Computed values

Compound & Case & Method & Remark & Result \\
\hline
aqueous Si-Ge scission with F⁻ as the etching species (Si(GeH$_3$)(OH)$_2$-GeH$_3$ cluster for SiGe) & 3 additional explicit H₂O, etchant at 1 mol L⁻¹, associative reaction path & ωB97M-V/C-PCM//B3LYP-D4 & this method missed its lab check; the change with temperature is unreliable; ωB97M-V's barriers for Ge and SiGe are far above those from measured etch rates & log10 of the Eyring rate per bond in s⁻¹ (80 °C, 1 mol/L of etchant) 5.8 \\
aqueous-phase reaction of the [GeF$_4$-F]⁻ anion with water to break the Ge-F bond & 3 additional explicit water molecules, pure water, associative mechanism & r2SCAN-D4/SMD//B3LYP-D4 & this method missed its lab check; the change with temperature is unreliable & log10 of the Eyring rate per bond in s⁻¹ (80 °C, in pure water) 3.7; log10 of the Eyring rate per bond in s⁻¹ (160 °C, in pure water) 5.3 \\
Si(GeH$_3$)$_2$(SiH$_3$)-H + H$_2$O$_2$ reaction (aqueous Si-H oxidation, cluster model of SiGe) & explicit solvation by 3 extra waters, 1 molar etchant, oxidation in more than one elementary step & ωB97M-V/C-PCM//B3LYP-D4 & this method missed its lab check; the change with temperature is unreliable & log10 of the Eyring rate per bond in s⁻¹ (80 °C, 1 mol/L of etchant) -10.1 \\
Si–O bond-breaking reaction in aqueous HF$_2$⁻ etching of SiGe oxide, modeled by the SiF$_3$-OGe(OH)$_3$ cluster & 3 additional explicit H₂O, etchant at 1 mol L⁻¹, associative reaction path & ωB97M-V/C-PCM//B3LYP-D4 & this method missed its lab check; the change with temperature is unreliable & log10 of the Eyring rate per bond in s⁻¹ (80 °C, 1 mol/L of etchant) 8.8 \\
aqueous cleavage of the Si-N bond of Si(SiH3)(NH2)2-NHSiH3 (a cluster model of silicon-rich nitride) by acid hydrolysis with H3O⁺ & 3 additional explicit H₂O, etchant at 1 mol L⁻¹, associative reaction path & r2SCAN-D4/SMD//B3LYP-D4 & this method missed its lab check; the change with temperature is unreliable; probably overstates the barrier, as another protonated group would leave first; ωB97M-V's Si-N barriers are far below those from measured etch rates & log10 of the Eyring rate per bond in s⁻¹ (80 °C, 1 mol/L of etchant) 4.5; log10 of the Eyring rate per bond in s⁻¹ (160 °C, 1 mol/L of etchant) 5.8 \\
SiF$_3$-NHSiH$_3$ + H2O reaction in aqueous solution (H$_2$PO$_4$⁻-assisted Si–N cleavage, silicon nitride cluster model) & 3 additional explicit H₂O, etchant at 1 mol L⁻¹, associative reaction path & r2SCAN-D4/SMD//B3LYP-D4 & this method missed its lab check; the change with temperature is unreliable; ωB97M-V's Si-N barriers are far below those from measured etch rates & log10 of the Eyring rate per bond in s⁻¹ (80 °C, 1 mol/L of etchant) 6.3; log10 of the Eyring rate per bond in s⁻¹ (160 °C, 1 mol/L of etchant) 7.7 \\
the aqueous cleavage of the Si-N bond of Si(OH)2-NH in the ring Si(OH)2NH(SiH2NH) (a cluster model of silicon nitride) by F⁻ & 3 further explicit waters, etchant at 1 mol/L, associative path & r2SCAN-D4/SMD//B3LYP-D4 & this method missed its lab check; the change with temperature is unreliable; ωB97M-V's Si-N barriers are far below those from measured etch rates & log10 of the Eyring rate per bond in s⁻¹ (80 °C, 1 mol/L of etchant) 6.8 \\
aqueous-phase water attack on the H-rich nitride or polysilazane model cluster SiH(NH$_2$)$_2$-NHSiH$_3$ with rupture of the Si–N bond & 3 additional explicit water molecules, pure water, associative mechanism & LC-ωPBE-D3(BJ)/SMD//B3LYP-D4 & this method missed its lab check; the change with temperature is unreliable; ωB97M-V's Si-N barriers are far below those from measured etch rates & log10 of the Eyring rate per bond in s⁻¹ (80 °C, in pure water) 1.1; log10 of the Eyring rate per bond in s⁻¹ (160 °C, in pure water) 1.8 \\
aqueous etching reaction in which HF acts with ethanoic acid to split the Si–N bond of Si(NH$_2$)$_2$F-NHSiH$_3$ (a model cluster for Si3N4) & associative route in 1 M pre-associated etchant with 3 extra explicit solvent waters & LC-ωPBE-D3(BJ)/SMD//B3LYP-D4 & this method missed its lab check; the change with temperature is unreliable; probably overstates the barrier, as another protonated group would leave first; ωB97M-V's Si-N barriers are far below those from measured etch rates & log10 of the Eyring rate per bond in s⁻¹ (80 °C, 1 mol/L of preassociated etchant) 5.0 \\
the aqueous oxidation of the Si-Si bond of Si(SiH3)2(OH)-SiH3 (a cluster model of silicon) by Cl2 & 3 further explicit waters, etchant at 1 mol/L, one-step oxidation & LC-ωPBE-D3(BJ)/SMD//B3LYP-D4 & this method missed its lab check; the change with temperature is unreliable & log10 of the Eyring rate per bond in s⁻¹ (80 °C, 1 mol/L of etchant) -1.2 \\
bond-cleaving attack of HF, accompanied by H$_3$PO$_4$, on the Si–N bond of the Si3N4 cluster model Si(OH)$_3$-NH$_2$ in water & associative route in 1 M pre-associated etchant with 3 extra explicit solvent waters & r2SCAN-D4/SMD//B3LYP-D4 & this method missed its lab check; the change with temperature is unreliable; ωB97M-V's Si-N barriers are far below those from measured etch rates & log10 of the Eyring rate per bond in s⁻¹ (80 °C, 1 mol/L of preassociated etchant) 9.1; log10 of the Eyring rate per bond in s⁻¹ (160 °C, 1 mol/L of preassociated etchant) 10.0 \\
the aqueous cleavage of the Si-Ge bond of Si(OSiH3)(GeH3)2-GeH3 (a cluster model of SiGe under its native oxide) by F⁻ & 3 further explicit waters, etchant at 1 mol/L, associative path & PBE0-D3(BJ)/SMD//B3LYP-D4 & this method missed its lab check; the change with temperature is unreliable; ωB97M-V's barriers for Ge and SiGe are far above those from measured etch rates & log10 of the Eyring rate per bond in s⁻¹ (80 °C, 1 mol/L of etchant) 0.3 \\
aqueous cleavage of the Ga-O bond of Ga(OH)2(H2O)-OIn(OH)2(H2O) (a cluster model of an oxide of In, Ga, Zn or Sn, such as IGZO or ITO) by H2O2 (keeping its O-O bond) & with 3 extra explicit water molecules and 1 M etchant, route where the new group first attaches to the metal & PBE0-D3(BJ)/SMD//B3LYP-D4 & this method missed its lab check; the change with temperature is unreliable; the metal has fewer neighbors than in many solids, so may react far more easily than its film; the metal may hold too few waters; ωB97M-V's barriers on metals are below measured ones; forms with a further bridge, which can be much lower, were left out & log10 of the Eyring rate per bond in s⁻¹ (80 °C, 1 mol/L of etchant) 6.1 \\
Si-Si bond oxidation by H$_2$O$_2$ in water (silicon cluster model Si(OH)$_2$F-SiH$_3$) & explicit solvation by 3 extra waters, 1 molar etchant, oxidation in more than one elementary step & ωB97M-V/C-PCM//B3LYP-D4 & this method missed its lab check; the change with temperature is unreliable & log10 of the Eyring rate per bond in s⁻¹ (80 °C, 1 mol/L of etchant) -1.8 \\
aqueous-phase oxidation by the HO$_2$⁻ anion of the Si-Si bond in SiHF-Si on a silicon (100) surface modeled by an edge of a ten-atom silicon cage with H termination & explicit solvation by 3 extra waters, 1 molar etchant, oxidation in more than one elementary step & r2SCAN-D4/SMD//B3LYP-D4 & this method missed its lab check; the change with temperature is unreliable & log10 of the Eyring rate per bond in s⁻¹ (80 °C, 1 mol/L of etchant) 8.2 \\
aqueous cleavage of the Si-O bond of SiF3-OH by OH⁻ & 3 additional explicit H₂O, etchant at 1 mol L⁻¹, associative reaction path & PBE0-D3(BJ)/SMD//B3LYP-D4 & this method missed its lab check; the change with temperature is unreliable & log10 of the Eyring rate per bond in s⁻¹ (80 °C, 1 mol/L of etchant) 3.0 \\
aqueous cleavage of the Si-H bond of Si(BH3⁻)(SiH3)(OH)-H (a cluster model of silicon with boron) by HF2⁻ & extra explicit H2O: 3, etchant: 1 mol/L, pathway: direct, no adduct & PBE0-D3(BJ)/SMD//B3LYP-D4 & this method missed its lab check; the change with temperature is unreliable; continuum solvation is poor at so high a charge & log10 of the Eyring rate per bond in s⁻¹ (80 °C, 1 mol/L of etchant) -3.2 \\
aqueous Al(OH)F(H$_2$O)-OAl(OH)$_2$(H$_2$O) + HF + H$_3$O⁺ reaction (Al–O cleavage, Al$_2$O$_3$ cluster model) & route starting with metal binding of the new group, in 1 M pre-associated etchant with 3 extra explicit solvent waters & r2SCAN-D4/SMD//B3LYP-D4 & this method missed its lab check; the change with temperature is unreliable; the metal has fewer neighbors than in many solids, so may react far more easily than its film; the metal may hold too few waters; ωB97M-V's barriers on metals are below measured ones; forms with a further bridge, which can be much lower, were left out & log10 of the Eyring rate per bond in s⁻¹ (80 °C, 1 mol/L of preassociated etchant) 5.3 \\
reaction of PH(O)(OCH$_2$CH$_3$)-OCH$_2$CH$_3$ with the OH⁻ ion in water that breaks the P-O bond & 3 additional explicit H₂O, etchant at 1 mol L⁻¹, associative reaction path & DLPNO-CCSD(T)/CBS//B3LYP-D4 plus ωB97M-V/SMD solvation & this method missed its lab check; the change with temperature is unreliable & log10 of the Eyring rate per bond in s⁻¹ (80 °C, 1 mol/L of etchant) 0.7 \\
reaction in which peroxyacetic acid oxidizes the Ge–Si bond of Ge(OSiH$_3$)$_3$-SiH$_3$, a molecular model of SiGe underneath its native oxide, in water & explicit solvation by 3 extra waters, 1 molar etchant, oxidation in more than one elementary step & LC-ωPBE-D3(BJ)/SMD//B3LYP-D4 & this method missed its lab check; the change with temperature is unreliable; ωB97M-V's barriers for Ge and SiGe are far above those from measured etch rates & log10 of the Eyring rate per bond in s⁻¹ (80 °C, 1 mol/L of etchant) -2.0 \\
breaking of the Ga-O bond by aqueous F⁻ in gallium silicate modeled as the cluster Ga(OH)$_2$(H$_2$O)-OSi(OH)$_3$ & with 3 extra explicit water molecules and 1 M etchant, route where the new group first attaches to the metal & ωB97M-V/C-PCM//B3LYP-D4 & this method missed its lab check; the change with temperature is unreliable; the metal has fewer neighbors than in many solids, so may react far more easily than its film; the metal may hold too few waters; ωB97M-V's barriers on metals are below measured ones; forms with a further bridge, which can be much lower, were left out & log10 of the Eyring rate per bond in s⁻¹ (80 °C, 1 mol/L of etchant) 4.7 \\
the aqueous cleavage of the Ta-O bond of TaO(OH)2-OTaO(OH)2 (a cluster model of Ta2O5) by H2PO4⁻ & 3 further explicit waters, etchant at 1 mol/L, a path on which the metal first binds the new group & PBE0-D3(BJ)/SMD//B3LYP-D4 & this method missed its lab check; the change with temperature is unreliable; rough, as its top isn't a saddle; the metal has fewer neighbors than in many solids, so may react far more easily than its film; the metal may hold too few waters; ωB97M-V's barriers on metals are below measured ones; forms with a further bridge, which can be much lower, were left out & log10 of the Eyring rate per bond in s⁻¹ (80 °C, 1 mol/L of etchant) 5.6; log10 of the Eyring rate per bond in s⁻¹ (160 °C, 1 mol/L of etchant) 6.7 \\
aqueous cleavage of the Si-H bond of SiH-H on an edge of a ten-atom cage cut from silicon and capped with H, as on a (100) face (a cluster model of silicon) by water & +3 explicit H2O, pure H2O, direct, no adduct & LC-ωPBE-D3(BJ)/SMD//B3LYP-D4 & this method missed its lab check; the change with temperature is unreliable & log10 of the Eyring rate per bond in s⁻¹ (80 °C, in pure water) -8.4; log10 of the Eyring rate per bond in s⁻¹ (160 °C, in pure water) -6.2 \\
the aqueous cleavage of the Si-O bond of Si(CH3)(OH)2-OSiH3 (a cluster model of a low-k organosilicate) by water (helped by HF) & 3 further explicit waters, etchant at 1 mol/L, direct path with no adduct & ωB97M-V/C-PCM//B3LYP-D4 & this method missed its lab check; the change with temperature is unreliable & log10 of the Eyring rate per bond in s⁻¹ (80 °C, 1 mol/L of etchant) -4.3 \\